OH-terminated m-HfO2(-111) (terminal OH: 2.3 nm⁻², bridging OH: 2.3 nm⁻²), Hf atom (in Br3Hf; bonded to 3 Br, and to 3 O of the surface) of the adsorbed product of the step O-H* + HfBr4 → O-HfBr3* + HBr, coverage 0.76 per nm² / r²SCAN ΔSCF on r²SCAN+rVV10 geometries (remark: not checked against measurements; the product may have lower forms; less sure for a transition metal in a compound) / Hf 4f7/2 binding energy shift relative to Hf bonded to 4 Br in gas-phase HfBr4 -2.04 eV / initial-state contribution to the hafnium 4f7/2 chemical shift from hafnium with 4 bonded bromine neighbours in HfBr4 vapour -1.11 eV / final-state effect on the Hf 4f7/2 core-electron binding energy shift from Hf bonded to 4 Br in gaseous HfBr4 -0.93 eV
α-cristobalite SiO2(101) with 4.9 single silanols per nm², Hf atom (in C8H21HfO4; bonded to 4 O, and to 2 O of the surface) of reacted Hf(OEt)4 (turned into C8H21HfO4 (with H from the slab, on O)), coverage 0.61 per nm² / r²SCAN ΔSCF on r²SCAN+rVV10 geometries (remark: not checked against measurements; other products may be lower; less sure for a transition metal in a compound) / core-level Hf 4f7/2 binding-energy shift (relative to Hf bonded to 4 O in gaseous Hf(OEt)4) 0.04 eV / initial-state part of the Hf 4f7/2 shift (relative to Hf bonded to 4 O in gaseous Hf(OEt)4) 0.68 eV / final-state (screening) part of the Hf 4f7/2 shift (relative to Hf bonded to 4 O in gaseous Hf(OEt)4) -0.64 eV
β-Si3N4(0001) (6.0 NH2/nm², 6.0 NH/nm²), Hf atom (in Cl2H3HfN2; bonded to 2 N and 2 Cl, and to 4 N of the surface) of the adsorbed product of the step N-HfCl3* + N2H4 → N-HfCl2(NHNH2)* + HCl (earlier: HfCl4 binds at N-H and loses Cl as HCl), coverage 0.67 per nm² / PBEsol ΔSCF on r²SCAN+rVV10 geometries (remark: not checked against measurements; the product may have lower forms; less sure for a transition metal in a compound) / Hf 4f7/2 binding energy shift relative to Hf bonded to 4 Cl in gas-phase HfCl4 -4.28 eV